Computed values

Compound & Case & Method & Remark & Result \\
\hline
CHC on Mo(321) & 1.11 nm² cell & rev-vdW-DF2 & - & integral formation energy per adsorbate at 0.9 nm⁻², CH$_4$(g)/H$_2$(g) references 1.12 eV; integral formation energy per adsorbate at 2.7 nm⁻², CH$_4$(g)/H$_2$(g) references 0.98 eV; integral formation energy per adsorbate at 3.6 nm⁻², CH$_4$(g)/H$_2$(g) references 1.02 eV; integral formation energy per adsorbate at 4.5 nm⁻², CH$_4$(g)/H$_2$(g) references 1.03 eV; integral formation energy per adsorbate at 5.4 nm⁻², CH$_4$(g)/H$_2$(g) references 1.06 eV; integral formation energy per adsorbate at 7.2 nm⁻², CH$_4$(g)/H$_2$(g) references 1.49 eV \\
CN on Ni(111) & 0.85 nm² cell & RPBE//rev-vdW-DF2 & not checked against measurements & adsorbate formation energy, averaged over all adsorbates at 1.2/nm², with respect to CH$_4$(g), NH$_3$(g) and H$_2$(g) 2.84 eV; adsorbate formation energy, averaged over all adsorbates at 2.4/nm², with respect to CH$_4$(g), NH$_3$(g) and H$_2$(g) 2.87 eV; adsorbate formation energy, averaged over all adsorbates at 3.5/nm², with respect to CH$_4$(g), NH$_3$(g) and H$_2$(g) 2.88 eV; adsorbate formation energy, averaged over all adsorbates at 4.7/nm², with respect to CH$_4$(g), NH$_3$(g) and H$_2$(g) 2.92 eV; adsorbate formation energy, averaged over all adsorbates at 11.8/nm², with respect to CH$_4$(g), NH$_3$(g) and H$_2$(g) 3.71 eV \\
adlayer of Cp on Co/Si-terminated CoSi$_2$(110) & 1.62 nm² cell & optB88-vdW//rev-vdW-DF2 & not checked against measurements & integral formation energy per adsorbate at 0.6 nm⁻², CH$_4$(g)/H$_2$(g) references 5.13 eV; integral formation energy per adsorbate at 1.2 nm⁻², CH$_4$(g)/H$_2$(g) references 4.91 eV; integral formation energy per adsorbate at 1.9 nm⁻², CH$_4$(g)/H$_2$(g) references 5.01 eV; integral formation energy per adsorbate at 2.5 nm⁻², CH$_4$(g)/H$_2$(g) references 5.14 eV; integral formation energy per adsorbate at 3.7 nm⁻², CH$_4$(g)/H$_2$(g) references 5.49 eV; integral formation energy per adsorbate at 4.9 nm⁻², CH$_4$(g)/H$_2$(g) references 5.81 eV \\
OH(ads) on CoSi(100), mixed Co–Si termination & 1.17 nm² cell & RPBE//rev-vdW-DF2 & not checked against measurements & integral formation energy per adsorbate at 0.9 nm⁻², H$_2$O(g)/H$_2$(g) references -0.54 eV; integral formation energy per adsorbate at 3.4 nm⁻², H$_2$O(g)/H$_2$(g) references -0.49 eV; integral formation energy per adsorbate at 5.1 nm⁻², H$_2$O(g)/H$_2$(g) references -0.45 eV \\
HCOO on Ir(111) & 1.03 nm² cell & r2SCAN+rVV10//rev-vdW-DF2 & - & adsorbate formation energy, averaged over all adsorbates at 8.7/nm², with respect to H$_2$O(g), CH$_4$(g) and H$_2$(g) 1.37 eV; adsorbate formation energy, averaged over all adsorbates at 9.7/nm², with respect to H$_2$O(g), CH$_4$(g) and H$_2$(g) 1.67 eV \\
layer of OH adsorbed on the silicon-terminated (021) face of C49-TiSi$_2$ (indexed with a < c < b) & 1.36 nm² cell & r2SCAN+rVV10//rev-vdW-DF2 & not checked against measurements & integral formation energy per adsorbate at 0.7 nm⁻², H$_2$O(g)/H$_2$(g) references -1.47 eV; integral formation energy per adsorbate at 2.2 nm⁻², H$_2$O(g)/H$_2$(g) references -1.43 eV; integral formation energy per adsorbate at 3.7 nm⁻², H$_2$O(g)/H$_2$(g) references -1.37 eV; integral formation energy per adsorbate at 5.9 nm⁻², H$_2$O(g)/H$_2$(g) references -1.30 eV; integral formation energy per adsorbate at 7.4 nm⁻², H$_2$O(g)/H$_2$(g) references -1.27 eV \\
Cp adlayer on Si-terminated NiSi$_2$(111) & 1.54 nm² cell & r2SCAN+rVV10//rev-vdW-DF2 & not checked against measurements; at best metastable in rev-vdW-DF2; a forced packing, past saturation & integral formation energy per adsorbate at 6.5 nm⁻², CH$_4$(g)/H$_2$(g) references 7.23 eV \\
N(CH$_3$)$_2$(ads) on RhAl(110), mixed Al–Rh termination & 1.01 nm² cell & rev-vdW-DF2 & not checked against measurements & adsorbate formation energy, averaged over all adsorbates at 1.0/nm², with respect to CH$_4$(g), NH$_3$(g) and H$_2$(g) 1.35 eV; adsorbate formation energy, averaged over all adsorbates at 2.0/nm², with respect to CH$_4$(g), NH$_3$(g) and H$_2$(g) 1.30 eV; adsorbate formation energy, averaged over all adsorbates at 3.0/nm², with respect to CH$_4$(g), NH$_3$(g) and H$_2$(g) 1.33 eV; adsorbate formation energy, averaged over all adsorbates at 4.0/nm², with respect to CH$_4$(g), NH$_3$(g) and H$_2$(g) 1.31 eV; adsorbate formation energy, averaged over all adsorbates at 4.9/nm², with respect to CH$_4$(g), NH$_3$(g) and H$_2$(g) 1.67 eV; adsorbate formation energy, averaged over all adsorbates at 5.9/nm², with respect to CH$_4$(g), NH$_3$(g) and H$_2$(g) 1.99 eV \\
CH$_3$O(ads) on RuSi(110) (CsCl structure type), mixed Ru–Si termination & 0.97 nm² cell & optB88-vdW//rev-vdW-DF2 & not checked against measurements; the surface itself rearranges & adsorbate formation energy, averaged over all adsorbates at 9.3/nm², with respect to CH$_4$(g), H$_2$O(g) and H$_2$(g) 0.56 eV \\
adlayer of Cp on Al/Ni-terminated NiAl(110) & 1.64 nm² cell & r2SCAN+rVV10//rev-vdW-DF2 & not checked against measurements; lies above a mixture of thinner and denser layers in rev-vdW-DF2 & integral formation energy per adsorbate at 3.7 nm⁻², CH$_4$(g)/H$_2$(g) references 6.40 eV \\
adsorbed acac layer on Al/Ir-terminated IrAl(110) & 1.79 nm² cell, acac: acetylacetonate & optB88-vdW//rev-vdW-DF2 & not checked against measurements & adsorbate formation energy, averaged over all adsorbates at 0.6/nm², with respect to CH$_4$(g), H$_2$O(g) and H$_2$(g) 3.72 eV; adsorbate formation energy, averaged over all adsorbates at 1.1/nm², with respect to CH$_4$(g), H$_2$O(g) and H$_2$(g) 3.66 eV; adsorbate formation energy, averaged over all adsorbates at 1.7/nm², with respect to CH$_4$(g), H$_2$O(g) and H$_2$(g) 3.69 eV; adsorbate formation energy, averaged over all adsorbates at 2.2/nm², with respect to CH$_4$(g), H$_2$O(g) and H$_2$(g) 3.67 eV; adsorbate formation energy, averaged over all adsorbates at 2.8/nm², with respect to CH$_4$(g), H$_2$O(g) and H$_2$(g) 3.77 eV; adsorbate formation energy, averaged over all adsorbates at 3.4/nm², with respect to CH$_4$(g), H$_2$O(g) and H$_2$(g) 4.05 eV \\
layer of Si adatoms on the Al-terminated (001) surface of θ-phase CuAl$_2$ & 1.46 nm² cell & RPBE//rev-vdW-DF2 & not checked against measurements; at best metastable in rev-vdW-DF2 & integral formation energy per adsorbate at 16.4 nm⁻², SiH$_4$(g)/H$_2$(g) references 0.25 eV; integral formation energy per adsorbate at 17.8 nm⁻², SiH$_4$(g)/H$_2$(g) references 0.31 eV \\